First-principles data

Crystal	Space group	Case	Theory	Remark	Result
Ba2Nb5O9	P4/mmm	+3% biaxial strain in the (001) plane	r2SCAN	-	DOS near EF (about ±0.4 eV) 0.196 states/eV per atom; E_strained − E_unstrained 29.87 meV per atom; ⟨σ∥⟩ (tension positive) 11.16 GPa
monoclinic SnSi6C3Ge4	Cm	uniaxially strained by +1.5% along [100]	MS-B86bl	-	DOS near EF (about ±0.4 eV) 0.178 states/eV per atom
orthorhombic LaY3Si4	Amm2	Amm2 atomic arrangement with 50% mixed pairs	r2SCAN	-	DOS near EF (about ±0.4 eV) 0.608 states/eV per atom; ΔE relative to the Amm2 ordered structure (39% unlike pairs) -20.63 meV per atom
rhombohedral MgPd4O8	R-3m	+2.4% shear deformation between [11-20] and [1-100]	MS-PBEl	doubtful: the cells may differ in a second way, such as a distortion that only some of them made, so their differences needn't come from the stated change	DOS near EF (about ±0.4 eV) 0.454 states/eV per atom
hexagonal Ni3In2Bi	P-6m2	-	PBEsol	-	DOS near EF (about ±0.4 eV) 0.513 states/eV per atom
trigonal B2Al4N5As	P3m1	-	r2SCAN	-	DOS near EF (about ±0.4 eV) 0.073 states/eV per atom
orthorhombic Hf2TiNi4Ge4	Immm	uniaxially strained by +1.6% along [010]	LDA	-	DOS near EF (about ±0.4 eV) 0.473 states/eV per atom
tetragonal MgCdY6Zn4	P4/mmm	-	HSE12	-	DOS near EF (about ±0.4 eV) 0.587 states/eV per atom
tetragonal Ru2Ir9Co	P4/mmm	(001) biaxial strain, ε = +1.2%	MS1	-	DOS near EF (about ±0.4 eV) 0.882 states/eV per atom; spin polarization near EF 6.79 %
hexagonal URe2	-	uniaxially strained by +2% along [0001]	PBEsol	-	DOS near EF (about ±0.4 eV) 1.737 states/eV per atom; uniaxial stress σ (positive in tension) 3.591 GPa
rhombohedral Sc3CrHf3N8	R-3m	-	PBEsol	-	DOS near EF (about ±0.4 eV) 0.278 states/eV per atom; spin polarization near EF 64.67 %; largest atomic spin magnetic moment 2.022 μ_B
PuCo3	R-3m	+1.5% biaxial strain in the (0001) plane, other dimensions held	r2SCAN	-	DOS near EF (about ±0.4 eV) 1.676 states/eV per atom; spin polarization near EF -5.11 %; largest atomic spin magnetic moment 4.428 μ_B
In7Pb5	Pmm2	+2.25% biaxial strain in the (001) plane, other dimensions held	HISS	-	DOS near EF (about ±0.4 eV) 0.417 states/eV per atom; ⟨σ∥⟩ (tension positive) 1.858 GPa
Pt2Ni9Ge	I4/mmm	I4/mmm order with 67% unlike pairs	r2SCAN	-	DOS near EF (about ±0.4 eV) 0.913 states/eV per atom; spin polarization near EF -56.21 %; largest atomic spin magnetic moment 0.824 μ_B; E − E(P4/mmm ordering) -3.419 meV per atom
Pd3Ni3GeSi5	P4mm	-3.6% uniaxial strain along [110]	HSE06	-	DOS near EF (about ±0.4 eV) 0.232 states/eV per atom; E_strained − E_unstrained 14.05 meV per atom; uniaxial stress σ (positive in tension) -9.415 GPa
monoclinic Nb2V6SiGe3	C2	-	PBEsol	-	DOS near EF (about ±0.4 eV) 0.963 states/eV per atom
rhombohedral In5Al3N4Sb4	R3m	-	r2SCAN	-	DOS near EF (about ±0.4 eV) 0.305 states/eV per atom
cubic Rh4Co4Hg4Al3Ga	P-43m	under 6 GPa	r2SCAN	doubtful: the average over energy may be far from the value at the Fermi level itself, and can even change the other way	DOS near EF (about ±0.4 eV) 0.565 states/eV per atom
monoclinic NbW2Mo8	C2/m	-	PBEsol	-	DOS near EF (about ±0.4 eV) 0.566 states/eV per atom
tetragonal W2RuPt9	P4/mmm	-	r2SCAN-L	-	DOS near EF (about ±0.4 eV) 1.212 states/eV per atom
tetragonal PtPd3Fe4	I4/mmm	ferromagnetic configuration	PBEsol+SOC	-	DOS near EF (about ±0.4 eV) 0.751 states/eV per atom; largest atomic spin magnetic moment 2.863 μ_B; maximum absolute m_orb over all atomic sites 0.075 μ_B
orthorhombic Ag3BiO4	Aem2	-	r2SCAN	-	DOS near EF (about ±0.4 eV) 0.341 states/eV per atom
monoclinic K2NaYb3S6	C2/m	-	r2SCAN	doubtful: a missing or small moment may come from starting with too little spin, or none	DOS near EF (about ±0.4 eV) 2.662 states/eV per atom
rhombohedral Y3Co7Cu2	R-3m	fixed Y3Co7Pt2 cell	HSE06	-	DOS near EF (about ±0.4 eV) 0.412 states/eV per atom; spin polarization near EF 1.61 %; largest atomic spin magnetic moment 2.009 μ_B
tetragonal Ca2Au10AlGa	P-4m2	-	LDA+SOC	-	DOS near EF (about ±0.4 eV) 0.363 states/eV per atom
orthorhombic Pd6AuCu2Sn3	Pmmm	-	optB88-vdW	-	DOS near EF (about ±0.4 eV) 0.447 states/eV per atom
Sn3Ge12C	P3m1	-	SCAN	-	DOS near EF (about ±0.4 eV) 0.138 states/eV per atom
monoclinic Lu6As3Sb2Bi	C2/m	-	r2SCAN	-	DOS near EF (about ±0.4 eV) 0.124 states/eV per atom
tetragonal TiCoIrCu	P4222	fixed TiCoIrAl cell	N12	-	DOS near EF (about ±0.4 eV) 0.909 states/eV per atom; spin polarization near EF -27.62 %; largest atomic spin magnetic moment 0.640 μ_B
BaScRhO6	P-31c	-1% biaxial strain in the (0001) plane	PBEsol	-	DOS near EF (about ±0.4 eV) 0.740 states/eV per atom; spin polarization near EF 6.49 %; largest atomic spin magnetic moment 0.259 μ_B
triclinic C24H12Cl4N4O2S8	P-1	under 0.5 GPa	r2SCAN+D4	-	DOS near EF (about ±0.4 eV) 0.076 states/eV per atom
Ta2Sn2S7Se	P3m1	-	TM	-	DOS near EF (about ±0.4 eV) 0.310 states/eV per atom